Simulation summary

Mn2FeWO6 (R3) was studied in r²SCAN, where its calculated density equals 6.72 g/cm³, its energy above the convex hull of competing phases equals 79 meV atom⁻¹ and its crystal binding energy relative to isolated atoms equals 5.59 eV/atom.
Within r2SCAN+U, triclinic Y$_{16}$Mo$_{15}$O$_{44}$(AsO$_4$) (P$\bar{1}$) is found to have a calculated density of 6.21 g/cm³ and an energy above the convex hull of competing phases of 34 meV atom⁻¹.
Within r2SCAN+rVV10, HfNiBi (Pmma) is found to have a calculated density of 11.33 g/cm³, an energy above the convex hull of competing phases of -36 meV atom⁻¹, a crystal binding energy relative to isolated atoms of 5.11 eV/atom and a D(E$_F$) of 0.51 per eV per atom.
Within r2SCANh, monoclinic La$_{24}$BiGa$_7$O$_{48}$ (Cm) is found to have a calculated density of 6.26 g/cm³ and an energy above the convex hull of competing phases of 13 meV atom⁻¹.